MnCo2Sn (space group #123) / HSE06 hybrid DFT / net magnetization: 1.73 μB per atom; vs measured: MnCo2Sn (L21): saturation moment per atom = 1.27 μB (spontaneous magnetisation at 4.2 or 5 K)
Sr3MgSe2S2 (space group P4mm), 4 + 4 superlattice / DFT (PBEsol) / m_e*: 0.39 m₀
purple plague (AuAl2) (space group #225) / DFT (PBEsol) / formation energy per atom: -0.46 eV/atom; vs measured: formation enthalpy = -30.2 kcal/mol (298 K)
hcp yttrium (space group #194) / WC / density of states within about 0.4 eV of the Fermi energy: 1.736 states/eV per atom
Mg3ZnS2Te2 (space group Pmm2) / r2SCAN meta-GGA (remark: doubtful) / hole effective mass m_h* harmonically averaged over directions: 0.641 m₀
Ba2ZrNbO6 (space group #51), SL with (m, n) = (2, 2) / DFT (PBEsol) / cell volume per atom: 14.1 Å^3/atom
Ti2ZnCdMg4 (space group P4/mmm), 1 + 1 superlattice / r2SCAN+SOC (remark: not the ground state) / net magnetization: 0.40 μB per atom
In2GaAlAs4 (space group #8) / r2SCAN meta-GGA / average nearest-neighbor distance around As (CN = 4): 2.553 Å
Sr2Li2BiSbTe6 (space group #6), SL with (m, n) = (1, 1) / r2SCAN meta-GGA / m_e*: 0.22 m₀
HfVRuNi (space group #99) / r2SCAN meta-GGA / unit-cell edge length a: 3.012 Å / unit-cell edge length c: 6.400 Å / mass density: 11.13 g/cm^3 / mean nearest-neighbor separation: 2.587 Å / average nearest-neighbor distance around Ru (CN = 13): 2.792 Å
BaIrS2 (space group #63) / DFT (PBEsol) / density of states within about 0.4 eV of the Fermi energy: 0.455 states/eV per atom
Ag2BrI, isolated sheet / PET-MAD-S 1.6+D3(BJ) (machine-learned potential) / formation energy per atom: -0.40 eV/atom
Ca2Ag3Ga (space group #166) / r2SCAN meta-GGA / formation energy per atom: -0.32 eV/atom
AlB2-type yttrium diboride / SevenNet-0 (machine-learned potential) / C44: 114.6 GPa / polycrystalline Poisson's ratio ν (Hill average): 0.211 / longitudinal acoustic velocity (polycrystalline average): 7.594 km s⁻¹ / isotropic aggregate V_S: 4.593 km s⁻¹ / Debye characteristic temperature from elastic data: 656.9 K
YbPtSb (space group F-43m) / LAK (remark: 4f levels left out) / theoretical bandgap: 0.00 eV
TiGeO4 (space group #113), SL with (m, n) = (2, 2) / TASK / theoretical bandgap: 2.49 eV